{"formula": "orthorhombic WMoRuNi", "sg": "Pmm2", "xc": "LDA", "formation energy per atom [eV/atom]": 0.03}
{"formula": "HfZrTiSe6", "sg": "P312", "xc": "r2SCAN", "remark": "doubtful: it includes the strain energy of another functional's geometry", "formation energy per atom [eV/atom]": -1.46}
{"formula": "orthorhombic SrMgIn4Pd2", "sg": "Immm", "xc": "PBEsol", "formation energy per atom [eV/atom]": -0.53}
{"formula": "orthorhombic Sr3PbSe4", "sg": "Pmmm", "xc": "PET-OMat-S (machine-learned potential)", "formation energy per atom [eV/atom]": -1.69}
{"formula": "cubic ordered LiMg0.5Cd0.5", "sg": "Fm-3m", "xc": "HSE06", "formation energy per atom [eV/atom]": -0.17}
{"formula": "monoclinic Sr2Lu2Cu2Se3S3", "sg": "Cm", "xc": "r²SCAN+SOC", "formation energy per atom [eV/atom]": -1.85}
{"formula": "orthorhombic MgCuAl", "sg": "Imma", "xc": "r²SCAN+D3(BJ)-ATM", "formation energy per atom [eV/atom]": -0.21}
{"formula": "rhombohedral CaAsS3", "sg": "R-3", "xc": "rVV10", "formation energy per atom [eV/atom]": -0.96}
{"formula": "tetragonal WCu", "sg": "P4/mmm", "xc": "LDA", "formation energy per atom [eV/atom]": 0.35}
{"formula": "trigonal CsRbZn2Sb2", "sg": "P-3m1", "xc": "PET-OMat-S (machine-learned potential)", "formation energy per atom [eV/atom]": -0.37}
{"formula": "tetragonal HfGa2Al", "sg": "I4/mmm", "xc": "PBEsol", "formation energy per atom [eV/atom]": -0.40}
{"formula": "BaPdAu2", "sg": "R-3m", "xc": "LDA", "remark": "doubtful: it includes the strain energy of another functional's geometry", "formation energy per atom [eV/atom]": -0.46}
{"formula": "tetragonal Sr2Cu2CdO2Se2", "sg": "I4/mmm", "xc": "PBEsol", "formation energy per atom [eV/atom]": -1.32}
{"formula": "PrCoSi", "sg": "P4/nmm", "xc": "r2SCAN", "remark": "doubtful", "formation energy per atom [eV/atom]": -0.65}
{"formula": "Be2Mg2STe3", "sg": "Pmm2", "xc": "r2SCAN", "formation energy per atom [eV/atom]": -0.82}
{"formula": "trigonal Sr2LaFe2RuO9", "sg": "P-3m1", "xc": "SOGGA", "formation energy per atom [eV/atom]": -2.13}